Simulation summary

Zr₂PtAuAl₂ (P6̄m2, no. 187) | DFT (r2SCAN) | mean atoms-in-molecules (AIM) basin volume for Zr 14.4 Å³ | mean atoms-in-molecules (AIM) basin volume for Pt 30.9 Å³ | mean atoms-in-molecules (AIM) basin volume for Au 30.0 Å³ | mean atoms-in-molecules (AIM) basin volume for Al 9.1 Å³
Nb₂NiSe₄S₂ (C2/m, no. 12) | r2SCAN+rVV10 | mean atoms-in-molecules (AIM) basin volume for Ni 12.6 Å³ | mean atoms-in-molecules (AIM) basin volume for Nb 12.6 Å³ | mean atoms-in-molecules (AIM) basin volume for Se 25.6 Å³ | mean atoms-in-molecules (AIM) basin volume for S 22.8 Å³
VCrMn (I4mm) | DFT (r2SCAN) | mean atoms-in-molecules (AIM) basin volume for V 11.8 Å³ | mean atoms-in-molecules (AIM) basin volume for Cr 13.7 Å³ | mean atoms-in-molecules (AIM) basin volume for Mn 14.5 Å³
Rb₄Ga₂S₅ (P1̄, no. 2) | r2SCAN+rVV10 | mean atoms-in-molecules (AIM) basin volume for Rb 28.3 Å³ | mean atoms-in-molecules (AIM) basin volume for Ga 12.7 Å³ | mean atoms-in-molecules (AIM) basin volume for S 35.3 Å³
SrMgAg₂ (P6₃/mmc, no. 194) | DFT (r2SCAN) | mean atoms-in-molecules (AIM) basin volume for Sr 22.4 Å³ | mean atoms-in-molecules (AIM) basin volume for Mg 10.4 Å³ | mean atoms-in-molecules (AIM) basin volume for Ag 35.8 Å³
Ag2TiSnS4 (Pmn21) | DFT (r2SCAN) | mean atoms-in-molecules (AIM) basin volume for Ag 21.8 Å³ | mean atoms-in-molecules (AIM) basin volume for Ti 10.5 Å³ | mean atoms-in-molecules (AIM) basin volume for Sn 25.2 Å³ | mean atoms-in-molecules (AIM) basin volume for S 28.0 Å³
Ba₂CeAg₂S₅ (C2/m, no. 12) | r2SCAN+rVV10 | mean atoms-in-molecules (AIM) basin volume for Ag 20.2 Å³ | mean atoms-in-molecules (AIM) basin volume for Ba 26.4 Å³ | mean atoms-in-molecules (AIM) basin volume for Ce 18.5 Å³ | mean atoms-in-molecules (AIM) basin volume for S 28.0 Å³
Zr₆AgO (P1̄, no. 2) | DFT (r2SCAN) | mean atoms-in-molecules (AIM) basin volume for Zr 20.5 Å³ | mean atoms-in-molecules (AIM) basin volume for Ag 26.3 Å³ | mean atoms-in-molecules (AIM) basin volume for O 10.5 Å³
Ti₃SiN₄ (Pm3̄m, no. 221) | DFT (r2SCAN) | mean atoms-in-molecules (AIM) basin volume for Ti 7.7 Å³ | mean atoms-in-molecules (AIM) basin volume for Si 6.6 Å³ | mean atoms-in-molecules (AIM) basin volume for N 11.5 Å³
C₆H₂K₂N₂O₄ (Pnma, no. 62) | r2SCAN+rVV10 | mean atoms-in-molecules (AIM) basin volume for K 18.5 Å³ | mean atoms-in-molecules (AIM) basin volume for C 7.3 Å³ | mean atoms-in-molecules (AIM) basin volume for O 16.6 Å³ | mean atoms-in-molecules (AIM) basin volume for N 14.8 Å³ | mean atoms-in-molecules (AIM) basin volume for H 5.4 Å³
Na₂AcPaSe₄ (P2/m, no. 10) | r2SCAN+rVV10 | mean atoms-in-molecules (AIM) basin volume for Na 9.8 Å³ | mean atoms-in-molecules (AIM) basin volume for Ac 25.4 Å³ | mean atoms-in-molecules (AIM) basin volume for Pa 23.4 Å³ | mean atoms-in-molecules (AIM) basin volume for Se 38.9 Å³
AmMoN₃ (C2/c, no. 15) | DFT (r2SCAN) | mean atoms-in-molecules (AIM) basin volume for Am 18.2 Å³ | mean atoms-in-molecules (AIM) basin volume for Mo 11.9 Å³ | mean atoms-in-molecules (AIM) basin volume for N 15.3 Å³
Tl₃Y₂SbSe₆ (C2/m, no. 12) | r2SCAN+rVV10 | mean atoms-in-molecules (AIM) basin volume for Tl 30.4 Å³ | mean atoms-in-molecules (AIM) basin volume for Y 15.4 Å³ | mean atoms-in-molecules (AIM) basin volume for Sb 22.0 Å³ | mean atoms-in-molecules (AIM) basin volume for Se 33.0 Å³
HfCoNiSn (F4̄3m, no. 216) | DFT (r2SCAN) | mean atoms-in-molecules (AIM) basin volume for Hf 13.4 Å³ | mean atoms-in-molecules (AIM) basin volume for Co 14.5 Å³ | mean atoms-in-molecules (AIM) basin volume for Ni 14.4 Å³ | mean atoms-in-molecules (AIM) basin volume for Sn 18.6 Å³
Cs₂Na₃TlO₄ (P2₁/c, no. 14) | DFT (r2SCAN) | mean atoms-in-molecules (AIM) basin volume for Cs 34.2 Å³ | mean atoms-in-molecules (AIM) basin volume for Na 8.6 Å³ | mean atoms-in-molecules (AIM) basin volume for Tl 20.5 Å³ | mean atoms-in-molecules (AIM) basin volume for O 19.2 Å³
CsTlZnI4 (P21/m) | r2SCAN+rVV10 | mean atoms-in-molecules (AIM) basin volume for Cs 41.3 Å³ | mean atoms-in-molecules (AIM) basin volume for Tl 32.9 Å³ | mean atoms-in-molecules (AIM) basin volume for Zn 14.7 Å³ | mean atoms-in-molecules (AIM) basin volume for I 50.0 Å³